{"formula": "HfTi5C3N3", "sg": "P4mm, No. 99", "xc": "PET-MAD-S 1.6 (machine-learned potential)", "G_H [GPa]": 169.6, "E_Hill [GPa]": 414.8, "elastic constant C11 [GPa]": 458.5, "elastic constant C12 [GPa]": 178.6, "elastic constant C13 [GPa]": 105.5, "elastic constant C33 [GPa]": 550.7}
{"formula": "Ca3SbBrCl2", "sg": "P4/mmm, No. 123", "xc": "HSE06", "mean atomic volume [Å³ per atom]": 31.3}
{"formula": "CrB-type calcium monosilicide", "sg": "Cmcm, No. 63", "xc": "HSE06", "calculated energy gap [eV]": 0.00}
{"formula": "elemental manganese", "sg": "R-3m, No. 166", "xc": "r²SCAN", "remark": "without LO-TO splitting", "highest optical phonon frequency at Γ [1/cm]": 287}
{"formula": "AgPd intermetallic", "sg": "P4/nmm, No. 129", "case": "periodic 2/2 multilayer", "xc": "HSE12s", "D(E) averaged from about 0.4 eV below to about 0.4 eV above E_F [states/eV per atom]": 0.388}
{"formula": "ordered Mg0.875Zn0.125", "sg": "Fm-3m, No. 225", "xc": "PET-MAD-S 1.6 (machine-learned potential)", "remark": "without LO-TO splitting", "highest optical phonon frequency at Γ [1/cm]": 287}
{"formula": "ordered In0.25Al0.25Ga0.5P", "sg": "Amm2, No. 38", "xc": "TASK", "calculated energy gap [eV]": 1.99}
{"formula": "cobalt telluride CoTe5", "sg": "P2/m, No. 10", "xc": "HSE06", "remark": "doubtful: it relaxed to a cell whose proportions differ from the given one's by over 8%", "D(E) averaged from about 0.2 eV below to about 0.2 eV above E_F [states/eV per atom]": 0.487}
{"formula": "stannite-type Cu2ZnGeTe4", "case": "-3% uniaxial strain parallel to [110]", "xc": "PBEsol", "lowest Γ-point phonon frequency excluding acoustic modes (imaginary reported as negative) [1/cm]": 50.31}
{"formula": "palladium lead sulfide PdPbS4", "sg": "C2/m, No. 12", "xc": "rVV10", "formation energy [eV/atom]": -0.22}
{"formula": "zinc scandium zirconium nitride ZnSc2ZrN4", "sg": "I-4, No. 82", "xc": "PBEsol", "remark": "without LO-TO splitting", "highest optical phonon frequency at Γ [1/cm]": 683}
{"formula": "ordered NaIn0.5Ga0.5H2", "sg": "Amm2, No. 38", "case": "+1.6% uniaxial strain parallel to [001]", "xc": "r²SCAN", "remark": "without LO-TO splitting", "highest optical phonon frequency at Γ [1/cm]": 1665}
{"formula": "RbSnInBr4Cl2", "sg": "C2, No. 5", "xc": "PBEsol", "ρ [g cm⁻³]": 3.592, "nearest-neighbor distance averaged over all atoms [angstrom]": 2.714, "length of lattice vector a [angstrom]": 7.118, "lattice parameter b [angstrom]": 12.75, "lattice parameter c [angstrom]": 7.235, "conventional unit cell angle β [deg]": 92.75}
{"formula": "yttrium ruthenium phosphide YRuP", "sg": "P-62m, No. 189", "xc": "PBEsol", "ρ_ph(300 K) in the ab plane [μΩ·cm]": 191.4, "total EPC strength λ": 0.310, "electron mean free path λ (300 K) [nm]": 7.373}
{"formula": "MgCd3Te4", "sg": "P3m1", "case": "-1% uniaxial strain along [1-100]", "xc": "r²SCAN", "lowest Γ-point phonon frequency excluding acoustic modes (imaginary reported as negative) [1/cm]": 24.04}
{"formula": "VMoS2Se2", "sg": "P-6m2, No. 187", "xc": "rSCAN", "remark": "doubtful: it includes the strain energy of another functional's geometry", "formation energy [eV/atom]": -0.89}